With DD-PBE0 on HSE06 geometries, we obtain for W on Hf's site next to a vacancy of O in monoclinic HfO2 in P21/c (charge +2, spin 1, on the O site with 3 Hf at a mean 2.08 Å, about C1 symmetry, nucleus: O with 1 W at 2.00 Å and 2 Hf at 2.12 to 2.14 Å, 2.0 Å from the atom with the most spin) a ¹⁷O isotropic hyperfine coupling constant of -0.09 MHz, an A_dip(¹⁷O) (A∥ = A_iso + 2A_dip) of -3.66 MHz and an integrated spin magnetization in the atom's Voronoi volume of 0.101 electrons.

With RPBE on r2SCAN geometries, we obtain for one impact of a neutral 5 eV H atom on Si-CH3-capped amorphous SiO2 with 4.1 groups per nm² (incident along the normal, aimed at a point 0.1 Å from the highest Si atom, on a line that passes 1.28 Å from H 1.7 Å above the top and 1.40 Å from C 0.8 Å above the top, slab at 0 K, at the moment of the greatest force on the projectile) (remark: not checked against measurements; one trajectory, not a mean; a learned potential made the glass) a potential energy with respect to the substrate at rest and the projectile at infinite separation of 4.17 eV.